Computed values

W3MoC3 (P63mc) was studied in r²SCAN, where its ρ$_{calc}$ equals 14.35 g/cm³, its energy relative to competing phases equals 86 meV per atom, its cohesive energy E$_c$ equals 7.55 eV/atom and its DOS at E$_F$ equals 0.26 per eV per atom.
monoclinic V$_2$ThBaO$_6$ (P2$_1$/m, No. 11) was studied in r2SCAN+U, where its ρ$_{calc}$ equals 7.54 g/cm³ and its energy relative to competing phases equals 30 meV per atom.
Within r²SCAN, NbVO4 (I41md) is found to have a ρ$_{calc}$ of 5.22 g/cm³, an energy relative to competing phases of -28 meV per atom and a cohesive energy E$_c$ of 6.54 eV/atom.
Within r2SCAN+rVV10, monoclinic SnPbGeTe$_3$ (Cm, No. 8) is found to have a ρ$_{calc}$ of 6.88 g/cm³, an energy relative to competing phases of 30 meV per atom and a cohesive energy E$_c$ of 3.27 eV/atom.
rhombohedral ErLiSe$_2$ (R$\bar{3}$m, No. 166) was studied in r²SCAN, where its ρ$_{calc}$ equals 6.10 g/cm³ and its energy relative to competing phases equals -56 meV per atom.
Within r²SCAN, trigonal AlSi$_2$C$_2$N (P3m1, No. 156) is found to have a ρ$_{calc}$ of 3.23 g/cm³, an energy relative to competing phases of 36 meV per atom and a cohesive energy E$_c$ of 6.20 eV/atom.
Within r²SCAN, tetragonal Ru$_2$ScSi$_2$ (I4/mmm, No. 139) is found to have a ρ$_{calc}$ of 6.43 g/cm³, an energy relative to competing phases of 26 meV per atom, a cohesive energy E$_c$ of 6.04 eV/atom and a DOS at E$_F$ of 0.48 per eV per atom.
hP6-tungsten diboride was studied in optB86b-vdW, where its ρ$_{calc}$ equals 11.89 g/cm³, its energy relative to competing phases equals -51 meV per atom and its DOS at E$_F$ equals 0.11 per eV per atom. Experimentally, WB2 (hexagonal) has a density of 12.75 g/cm³.
Within r2SCAN+rVV10, monoclinic Al$_4$Au$_3$HgMg$_7$LiO$_{16}$ (P2/m, No. 10) (no spin) is found to have a ρ$_{calc}$ of 6.80 g/cm³ and a cohesive energy E$_c$ of 5.24 eV/atom.
tetragonal ordered Sr$_{0.5}$Ca$_{0.5}$CoN (P$\bar{4}$m2, No. 115) was studied in r²SCAN, where its ρ$_{calc}$ equals 4.78 g/cm³, its energy relative to competing phases equals 2 meV per atom and its cohesive energy E$_c$ equals 4.47 eV/atom.
Within r²SCAN, trigonal dysprosium oxysulfide (P$\bar{3}$m1, No. 164) is found to have a ρ$_{calc}$ of 7.91 g/cm³ and an energy relative to competing phases of -115 meV per atom. In the lab, it shows a density of 7.88 g/cm³ (X-ray).
tetragonal Si$_2$OS$_3$ (P$\bar{4}$n2, No. 118) was studied in r2SCAN+rVV10, where its ρ$_{calc}$ equals 2.16 g/cm³, its energy relative to competing phases equals 42 meV per atom and its cohesive energy E$_c$ equals 4.91 eV/atom.
Within r²SCAN, monoclinic Ga$_2$Pd$_2$O$_7$ (P2/m, No. 10) is found to have a ρ$_{calc}$ of 6.54 g/cm³, an energy relative to competing phases of 13 meV per atom and a cohesive energy E$_c$ of 4.25 eV/atom.
NiIr3 (Pm-3m) was studied in r²SCAN, where its ρ$_{calc}$ equals 19.48 g/cm³, its energy relative to competing phases equals 80 meV per atom, its cohesive energy E$_c$ equals 6.44 eV/atom and its DOS at E$_F$ equals 0.90 per eV per atom.
Within r²SCAN, rhombohedral Sc$_4$O$_3$N (R$\bar{3}$m, No. 166) (no spin) is found to have a ρ$_{calc}$ of 4.52 g/cm³ and a DOS at E$_F$ of 0.33 per eV per atom.
hexagonal Ag$_2$Ti (P6/mmm, No. 191) was studied in optB86b-vdW, where its ρ$_{calc}$ equals 8.67 g/cm³, its energy relative to competing phases equals 113 meV per atom and its DOS at E$_F$ equals 0.84 per eV per atom.
tetragonal Nb$_5$C$_4$N (I4/m, No. 87) was studied in r²SCAN, where its ρ$_{calc}$ equals 7.83 g/cm³, its energy relative to competing phases equals 30 meV per atom, its cohesive energy E$_c$ equals 7.49 eV/atom and its DOS at E$_F$ equals 0.37 per eV per atom.
Within r2SCAN+rVV10, cubic caesium germanium chloride (I$\bar{4}$3m, No. 217) is found to have a ρ$_{calc}$ of 3.37 g/cm³, an energy relative to competing phases of -14 meV per atom and a cohesive energy E$_c$ of 3.35 eV/atom. Measurements on CsGeCl3 (hexagonal) find a density of 3.15 g/cm³ (298 K).
triclinic praseodymium borate (P$\bar{1}$, No. 2) was studied in HSE06, where its ρ$_{calc}$ equals 5.20 g/cm³ and its energy relative to competing phases equals 7 meV per atom.
tetragonal Al$_2$BaGe$_2$ (I4/mmm, No. 139) was studied in PBEsol, where its ρ$_{calc}$ equals 4.98 g/cm³ and its DOS at E$_F$ equals 0.19 per eV per atom.
Within r²SCAN, tetragonal MoTiSi$_4$ (P4/mmm, No. 123) is found to have a ρ$_{calc}$ of 5.19 g/cm³, an energy relative to competing phases of 102 meV per atom, a cohesive energy E$_c$ of 5.24 eV/atom and a DOS at E$_F$ of 0.29 per eV per atom.
monoclinic ordered MoTe$_{1.25}$Se$_{0.75}$ (Cm, No. 8) was studied in r2SCAN+rVV10, where its ρ$_{calc}$ equals 7.22 g/cm³, its energy relative to competing phases equals 18 meV per atom and its cohesive energy E$_c$ equals 4.18 eV/atom.
Within r²SCAN, orthorhombic AuAg$_2$Na$_3$S$_3$ (Cmcm, No. 63) is found to have a ρ$_{calc}$ of 3.84 g/cm³, an energy relative to competing phases of 40 meV per atom and a cohesive energy E$_c$ of 3.09 eV/atom.
orthorhombic InSbO$_3$ (Pnma, No. 62) was studied in r2SCAN+rVV10, where its ρ$_{calc}$ equals 7.10 g/cm³, its energy relative to competing phases equals 107 meV per atom and its cohesive energy E$_c$ equals 4.37 eV/atom.
Within r2SCAN+rVV10, cubic SnPb$_3$ (Pm$\bar{3}$m, No. 221) is found to have a ρ$_{calc}$ of 10.34 g/cm³, an energy relative to competing phases of 55 meV per atom, a cohesive energy E$_c$ of 3.14 eV/atom and a DOS at E$_F$ of 0.48 per eV per atom.
Within r2SCAN+rVV10, orthorhombic Sc$_2$TeSe$_2$ (Immm, No. 71) is found to have a ρ$_{calc}$ of 4.70 g/cm³, an energy relative to competing phases of 33 meV per atom and a cohesive energy E$_c$ of 5.03 eV/atom.
kusachiite (copper bismuthate) was studied in r2SCAN+U, where its ρ$_{calc}$ equals 8.57 g/cm³ and its energy relative to competing phases equals -29 meV per atom. When it is measured, the density is 8.64 g/cm³ (kusachiite, X-ray density).
Pt2VO6 (P42/mnm) was studied in r2SCAN+U, where its ρ$_{calc}$ equals 9.43 g/cm³ and its energy relative to competing phases equals -16 meV per atom.
Within r²SCAN, Mn5Fe4As2Se5 (C2/m) is found to have a ρ$_{calc}$ of 6.08 g/cm³, an energy relative to competing phases of 59 meV per atom, a cohesive energy E$_c$ of 3.88 eV/atom and a DOS at E$_F$ of 0.17 per eV per atom.
Within r²SCAN, rhombohedral Sn$_2$CuIr$_3$Ta$_3$NaSb$_2$ (R3m, No. 160) is found to have a ρ$_{calc}$ of 11.66 g/cm³, an energy relative to competing phases of 21 meV per atom and a cohesive energy E$_c$ of 5.63 eV/atom.
Within r²SCAN, tetragonal ZrSc$_3$ON$_3$ (P4mm, No. 99) is found to have a ρ$_{calc}$ of 5.14 g/cm³, a cohesive energy E$_c$ of 6.78 eV/atom and a DOS at E$_F$ of 0.221 per eV per atom.
Within r2SCAN+U, monoclinic SnCu$_3$O$_4$ (C2/m, No. 12) is found to have a ρ$_{calc}$ of 6.15 g/cm³ and an energy relative to competing phases of 28 meV per atom.